DFT results

Si(100)-2×1 slab with the dangling bond of every dimer atom saturated by one H, reaction Si-H* + Sn(iPr)(NMe2)3 → Si-Sn(iPr)(NMe2)2* + HNMe2 (ligand exchange on a hydrogen-ended surface), 1.18 nm² cell
functional: RPBE//r2SCAN+rVV10
remark: not checked against measurements; includes a rearrangement after desorption
ΔE_des (gaseous product): -1.26 eV

fluorinated α-Al2O3(0001), with 15.3 bridging F per nm², C atom (in CH2; bonded to 2 H, and to F and Al of the surface) of reacted CH2 (turned into CH2F (with F from the slab, on Al)), coverage 0.73 per nm²
functional: HSE06 ΔSCF on r2SCAN+rVV10 geometries
remark: not checked against measurements; other products may be lower
XPS chemical shift of C 1s vs. C bonded to 4 H in CH4(g): 1.03 eV

cristobalite-like GeSe2 [I-42d], Mn on Ge's site, in the growth that favours it most, with chemical potentials relative to the elements of -1.79 eV for Mn and -0.51 eV for Ge
functional: r2SCAN+rVV10 with HSE06 band edges
remark: an unsure finite-size correction; not checked against measurements
E_f(q = -4, EF = E_VBM): 8.75 eV

A-type La2O3, K at the La position
functional: r2SCAN
remark: this charge state isn't settled
Bader charge on K for defect charge state q = +1: 0.80 e

HCl-treated MoO3(010) (alpha phase, bare before treatment, 1.5 molecules adsorbed per nm²), 1.29 nm² cell
functional: r2SCAN+rVV10
remark: from a provisional projection; the slab may be too thin
average ICOHP of the Cl-H bonds for added Cl coordinated to 1 H: -7.81 eV
mean BO(Cl–H) by ICOBI, added Cl bonded to 1 H: 0.89

CH2OH adsorbed on Ir(211) precovered with 1.6 (MeCp) per nm², 1.82 nm² cell
functional: RPBE//rev-vdW-DF2
remark: the same calculation in rev-vdW-DF2 missed its lab check on clean surfaces
formation energy referenced to gas-phase CH4, H2O and H2: 1.18 eV

4H-SiC, complex of B at the C position and Al at the Si position, in its lowest form at each charge
functional: DD-r2SCAN
remark: its two charges lie on unlike sites or axes; not checked against measurements
charge-state transition level (+4/0) referenced to the VBM: 0.18 eV
linear pressure coefficient of ε(+4/0) − E_VBM: 12 meV/GPa
pressure coefficient of EC − ε(+4/0): -9 meV/GPa

isolated He atom on unsupported monolayer WSe2 (1H phase) with one upper-surface Se vacancy
functional: rev-vdW-DF2 on r2SCAN+rVV10 geometries
remark: r2SCAN+rVV10 missed its lab check on the few such cases measured
adsorption energy in the physisorption well on the upper side, negative if bound: -0.034 eV

amorphous gallium zinc oxide with an atomic Ga:Zn ratio of 1:2, O atom (neighbours Ga at 1.89 Å (which has 4 O), Ga at 1.90 Å (4 O), Zn at 1.97 Å (4 O)), defect-free, quenched sample 5, 1 eV broadening, energy scale calibrated to ZnO's measured peak
functional: LAK with a full core hole on r2SCAN geometries
remark: such values missed their lab check; a learned potential made the glass
photon energy at which the O K-edge absorption cross section first reaches 0.25 Mb: 532.43 eV
centroid energy of the O K-edge absorption spectrum between 528 and 548 eV: 538.57 eV
energy of the 1st of 2 peaks in the oxygen K-edge X-ray absorption spectrum: 535.4 eV
O K-edge photoabsorption peak location (no. 2 of 2): 541.6 eV

one N atom on freestanding graphene with an SW defect
functional: HSE06-D3(BJ) on r2SCAN+rVV10 geometries
remark: r2SCAN+rVV10 missed the one such barrier measured; bonds of the sheet break open; partly strain, at r2SCAN+rVV10's lattice constant
E(TS) − E(sheet) − E(free atom) for passage through the sheet: -1.12 eV
relative energy at the transition state for passing through the sheet (reference ½ N2): 3.75 eV
transition-state energy for passing through, relative to an adatom on the pristine sheet: -0.71 eV

unmodified rhenium (0001), ordered monolayer of the amine C4H11N (R-NH2 → RNH2*, R = butyl), 3.81 molecules per nm², 1 per cell
functional: rev-vdW-DF2
remark: this kind of calculation missed its lab check; such tilts were far too large
chain tilt θt away from the perpendicular to the surface: 54 °

NiAl [Pm-3m, No. 221], solute Os atoms, rich limits set by the pure elements or spontaneous vacancies, ignoring other compounds
functional: PBEsol on r2SCAN geometries
remark: the same calculation in r2SCAN missed its lab check
equilibrium Ea for Ni-vacancy-assisted diffusion from the ground-state site, Ni-rich: 4.81 eV
equilibrium Ea for Ni-vacancy-assisted diffusion from the ground-state site, Al-rich: 3.69 eV